First-principles data

Pt4Au2InGa (P4/mmm)
functional: DFT-PBEsol
density of states N(E) averaged over approximately EF ± 0.4 eV: 0.309 states/eV per atom

ZrTiIr4Cu2 (P4/mmm), at 8 GPa
functional: DFT-r2SCAN
density of states N(E) averaged over approximately EF ± 0.4 eV: 0.689 states/eV per atom

Au1 Zn5 (#11)
functional: DFT-r2SCAN
density of states N(E) averaged over approximately EF ± 0.4 eV: 0.249 states/eV per atom

Pt1 Se8 Sn2 V1 (#156)
functional: DFT-PBEsol
density of states N(E) averaged over approximately EF ± 0.4 eV: 0.368 states/eV per atom
DOS spin polarization near EF: 57.07 %
largest atomic spin magnetic moment: 1.921 μ_B

Bi1 Sb1 U1 (#129)
functional: DFT-PBEsol
density of states N(E) averaged over approximately EF ± 0.4 eV: 2.249 states/eV per atom
largest atomic spin magnetic moment: 1.970 μ_B

Mg4Hg2STe5 (P3m1), at 2 GPa
functional: DFT-r2SCAN
density of states N(E) averaged over approximately EF ± 0.4 eV: 0.240 states/eV per atom

Cr1 Pt1 (#123)
functional: DFT-PBEsol
density of states N(E) averaged over approximately EF ± 0.4 eV: 0.949 states/eV per atom
largest atomic spin magnetic moment: 1.777 μ_B
lab value: Cr1 Pt1 (CuAu (L1_0) type, P4/mmm): ordered moment 2.24 μB (for Cr, 298 K, neutron diffraction)

Re1 S8 W3 (#187)
functional: r2SCAN+D3(BJ)
density of states N(E) averaged over approximately EF ± 0.4 eV: 0.264 states/eV per atom

Ge12 Pb3 Si1 (#160)
functional: DFT-r2SCAN
density of states N(E) averaged over approximately EF ± 0.4 eV: 0.097 states/eV per atom

Ba1 O6 Ru2 Sr1 (#194)
functional: AM05
density of states N(E) averaged over approximately EF ± 0.4 eV: 0.609 states/eV per atom

Ba1 Fe1 La1 O6 Ru1 (#113)
functional: mBEEF
density of states N(E) averaged over approximately EF ± 0.4 eV: 0.234 states/eV per atom
DOS spin polarization near EF: -64.21 %
largest atomic spin magnetic moment: 3.945 μ_B

Ca3 Mo2 O7 (#139)
functional: DFT-PBEsol
density of states N(E) averaged over approximately EF ± 0.4 eV: 0.384 states/eV per atom

S2 Sb9 Se4 (#2)
functional: DFT-PBEsol
density of states N(E) averaged over approximately EF ± 0.4 eV: 0.366 states/eV per atom

Ir2 Mg1 O6 (#113)
functional: DFT (LDA)
density of states N(E) averaged over approximately EF ± 0.4 eV: 0.585 states/eV per atom

Ag5 Ni3 Pt1 (#44), FM
functional: DFT-r2SCAN
density of states N(E) averaged over approximately EF ± 0.4 eV: 0.602 states/eV per atom
DOS spin polarization near EF: -49.01 %
largest atomic spin magnetic moment: 0.690 μ_B

AgIn5 (I4/mcm), at 2 GPa
functional: DFT-PBEsol
density of states N(E) averaged over approximately EF ± 0.4 eV: 0.357 states/eV per atom